First-principles data

Task: estimate the RPBE//rev-vdW-DF2 result for CHCHC on Si/Ti-terminated Ti5Si3(0001) (remark: the same calculation in rev-vdW-DF2 missed its lab check; the program warned about an electronic state).
Answer: formation energy w.r.t. CH4(g) + H2(g) 3.20 eV

Q: What does harmonic transition-state theory on RPBE//rev-vdW-DF2 give for the reaction MoCp(CO)2(NO)* → Mo(CO)2(NO)* + (Cp)* on Mo(110) precovered with 11.4 O per nm² (simulation cell of 1.75 nm² in the surface plane) (remark: the layer has a lower arrangement that the search missed; the layer rearranges into a higher form than its reference, and a lower one may exist; may be too fast, as any rise to the separated fragments isn't counted)?
A: The log10(reaction probability per collision from the gas) at 300 °C, site blocking by the layer ignored is -37.6.

Task: estimate the HSE result for the Mo_W-H_i complex in tungstenite (WS2) (#194) (2H polytype, at the measured lattice, charge -1, Cs symmetry, local vibrational mode: the 2nd highest of 4, a bend or wag of H across its bond to S).
Answer: vibrational frequency in the harmonic approximation 870 cm-1

Q: What does r²SCAN give for an extra K atom in amorphous Ti35Al15N50 (relaxed from the largest voids, mean over sites) (remark: not checked against measurements; a learned potential made the glass)?
A: The solution energy referenced to bulk K is 2.14 eV.

Q: What does r²SCAN give for diffusion of the interstitial O along the coincidence interface of tetragonal WSi2(110) with Si-terminated 3C-SiC(111) (matched at 4:9 surface cells, rotated by 0.2°, SiC strained by -1.7% and -2.5%) (remark: this method missed its lab check; an idealized interface)?
A: The E_segr vs the same defect in bulk WSi2 (<0 = bound) is -4.72 eV.

Q: What does LAK on r²SCAN geometries give for an O atom (bonded to 2 Ga and 1 Zn; 3.19 Å from the defect) at interstitial H (charge +1; as a hydroxyl; nearest metals Zn at 2.3 Å, Ga at 2.6 Å, Ga at 2.6 Å, Zn at 2.6 Å and Zn at 2.7 Å) in amorphous Ga-Zn oxide (Ga:Zn = 1:1) (remark: such values missed their lab check; a learned potential made the glass)?
A: The ¹⁷O quadrupole coupling constant (C_Q) is 5.85 MHz.

Task: estimate the TASK on r²SCAN geometries result for BAs (F-43m) at 3.12% Cd occupancy of the B site (1.1×10²¹ Cd atoms per cm³) (periodic neutral impurities, r2SCAN lattice of the undoped host, spin-orbit coupling neglected) (remark: the same calculation in HSE06 missed its lab check).
Answer: optical effective mass of the undoped host at the same hole concentration in the rigid-band approximation 0.311 mₑ and unscreened ħω_p (undoped host, rigid bands, same hole concentration) 2.25 eV

Q: What does optB88-vdW//rev-vdW-DF2 give for the reaction Ru(CH2CHCHCH2)(PhEt)* → Ru(PhEt)* + CH2CHCHCH2* on Ru(0001) (PhEt: ethylbenzene) (remark: this method puts whole depositions too far uphill; a bond is so stretched that an adsorbate may be little more than its pieces)?
A: The ΔE_r (each adsorbed species calculated separately) is -0.70 eV.